When orthorhombic ordered Cd0.5Zn0.5S0.25Te0.75 (Pmm2, No. 25) is calculated with LDA, the direction-averaged hole mass mh (harmonic mean) is 0.163 mₑ. When tetragonal ordered Cs0.5Rb0.5LiS (P4mm, No. 99) is calculated with LDA, the direction-averaged hole mass mh (harmonic mean) is 1.030 mₑ. We ran r2SCAN on trigonal RbCaSbI6 (P312, No. 149) (remark: doubtful) and found that its direction-averaged hole mass mh (harmonic mean) is 7.650 mₑ. When monoclinic Tl2ZrCl4I2 (C2/m, No. 12) is calculated with WC, the direction-averaged hole mass mh (harmonic mean) is 0.745 mₑ. We ran optB88-vdW on rhombohedral Sn2AsPS6 (R3, No. 146) and found that its direction-averaged hole mass mh (harmonic mean) is 0.861 mₑ, its polycrystalline shear modulus in the Voigt-Reuss-Hill approximation is 6.30 GPa, its Young's modulus (Voigt–Reuss–Hill average) is 17.46 GPa, its maximum zone-centre phonon frequency ω_max of the modelled cell is 518.0 cm^-1 and its νH is 0.386. When Ir3P3I5Cl (P31m) is calculated with r²SCAN+D3(BJ) (remark: doubtful: the gap is so narrow that the bands may be inverted), the direction-averaged hole mass mh (harmonic mean) is 0.493 mₑ. We ran GAM on Ba4Sn2SeS7 (P1) and found that its direction-averaged hole mass mh (harmonic mean) is 1.071 mₑ. We ran PBEsol on rhombohedral Gd3GaO6 (R3, No. 146) (remark: doubtful) and found that its direction-averaged hole mass mh (harmonic mean) is 3.942 mₑ. When monoclinic Mg6SSe5 (C2/m, No. 12) is calculated with r2SCAN, the direction-averaged hole mass mh (harmonic mean) is 0.425 mₑ. When HfPt2S3Se3 (P3m1) is calculated with r²SCAN+D3(BJ), the direction-averaged hole mass mh (harmonic mean) is 0.354 mₑ. When monoclinic Ba3Ca2SnS6 (C2, No. 5) is calculated with GAM (remark: doubtful), the direction-averaged hole mass mh (harmonic mean) is 1.312 mₑ. We ran LDA on tetragonal BeOsSi (I4mm, No. 107) and found that its direction-averaged hole mass mh (harmonic mean) is 0.310 mₑ. When orthorhombic MoIn2SbO8 (Cmmm, No. 65) is calculated with HSE06 (remark: not the ground state), the direction-averaged hole mass mh (harmonic mean) is 0.995 mₑ and the highest spin moment of any atom is 0.599 Bohr magnetons. When tetragonal ordered MgSe0.5Te0.5 (P4/mmm, No. 123) is calculated with vdW-DF2, the direction-averaged hole mass mh (harmonic mean) is 0.560 mₑ, the polycrystalline shear modulus in the Voigt-Reuss-Hill approximation is 30.72 GPa, the Young's modulus (Voigt–Reuss–Hill average) is 74.74 GPa, the elastic constant C11 is 88.81 GPa and the elastic constant C12 is 15.09 GPa. We ran PBEsol on Ca2GeS3 (P-3m1) and found that its direction-averaged hole mass mh (harmonic mean) is 0.612 mₑ, its polycrystalline shear modulus in the Voigt-Reuss-Hill approximation is 41.88 GPa, its Young's modulus (Voigt–Reuss–Hill average) is 103.3 GPa, its elastic constant C11 is 115.3 GPa and its elastic constant C12 is 31.44 GPa. When trigonal TlGeSbCl6 (P312, No. 149) is calculated with WC, the direction-averaged hole mass mh (harmonic mean) is 0.626 mₑ. When Na2InGaSe4 (I-42m) is calculated with TM, the direction-averaged hole mass mh (harmonic mean) is 1.160 mₑ. We ran LDA on Rb2CaMgSb2 (P-4m2) (remark: doubtful) and found that its direction-averaged hole mass mh (harmonic mean) is 0.800 mₑ. We ran PBEsol on rhombohedral ordered Sc0.5In0.5N (R3m, No. 160) and found that its direction-averaged hole mass mh (harmonic mean) is 0.935 mₑ, its polycrystalline shear modulus in the Voigt-Reuss-Hill approximation is 45.89 GPa, its Young's modulus (Voigt–Reuss–Hill average) is 124.3 GPa, its elastic constant C11 is 230.8 GPa and its elastic constant C12 is 114.2 GPa. When orthorhombic ordered Hg0.25Cd0.25Zn0.5Se (Pmm2, No. 25) is calculated with r2SCAN, the direction-averaged hole mass mh (harmonic mean) is 0.200 mₑ. We ran PBEsol on orthorhombic Ba2SnS4 (Ama2, No. 40) and found that its direction-averaged hole mass mh (harmonic mean) is 0.760 mₑ, its polycrystalline shear modulus in the Voigt-Reuss-Hill approximation is 15.04 GPa, its Young's modulus (Voigt–Reuss–Hill average) is 38.91 GPa, its maximum zone-centre phonon frequency ω_max of the modelled cell is 338.7 cm^-1, its νH is 0.293 and its longitudinal wave velocity of the polycrystalline aggregate is 3.489 km/s. We ran LMBJ on monoclinic Ba2Sb2O5 (P21/c, No. 14) (remark: doubtful) and found that its direction-averaged hole mass mh (harmonic mean) is 1.512 mₑ. When monoclinic TlCdInI2Br4 (C2, No. 5) is calculated with PBEsol, the direction-averaged hole mass mh (harmonic mean) is 0.763 mₑ, the polycrystalline shear modulus in the Voigt-Reuss-Hill approximation is 5.60 GPa, the Young's modulus (Voigt–Reuss–Hill average) is 15.17 GPa, the maximum zone-centre phonon frequency ω_max of the modelled cell is 170.3 cm^-1, the excess enthalpy over a mechanical mixture of P312 TlCdInBr6 and P312 TlCdInI6 is -0.185 meV/atom and the νH is 0.354. We ran PBEsol on cubic Ba2MgSeO6 (Fm-3m, No. 225) (remark: doubtful) and found that its direction-averaged hole mass mh (harmonic mean) is 1.321 mₑ. We ran LDA on cubic LiAgS (F-43m, No. 216) (remark: doubtful: the gap is so narrow that the bands may be inverted) and found that its direction-averaged hole mass mh (harmonic mean) is 0.126 mₑ. When triclinic ordered In0.5Ga0.5AsO4 (P-1, No. 2) is calculated with LDA, the direction-averaged hole mass mh (harmonic mean) is 1.742 mₑ. We ran r²SCAN+D3(BJ) on SnHfS4 (R3m) and found that its direction-averaged hole mass mh (harmonic mean) is 0.619 mₑ. We ran r²SCAN+rVV10 on orthorhombic ordered Cd0.25Zn0.75Se0.25Te0.75 (Pmm2, No. 25) and found that its direction-averaged hole mass mh (harmonic mean) is 0.241 mₑ. We ran LMBJ on tetragonal B2NP (I-42d, No. 122) and found that its direction-averaged hole mass mh (harmonic mean) is 1.193 mₑ. We ran BEEF-vdW on LiAgGa2Se4 (I-42m) (remark: doubtful) and found that its direction-averaged hole mass mh (harmonic mean) is 0.371 mₑ. We ran PBEsol on orthorhombic AlAsO4 (Cmmm, No. 65) and found that its direction-averaged hole mass mh (harmonic mean) is 1.236 mₑ, its polycrystalline shear modulus in the Voigt-Reuss-Hill approximation is 147.6 GPa, its Young's modulus (Voigt–Reuss–Hill average) is 363.6 GPa, its νH is 0.231, its longitudinal wave velocity of the polycrystalline aggregate is 9.137 km/s and its transverse acoustic velocity vT in polycrystalline form is 5.402 km/s. When monoclinic Li2LaAlTe4 (P2/m, No. 10) is calculated with r2SCAN, the direction-averaged hole mass mh (harmonic mean) is 0.458 mₑ.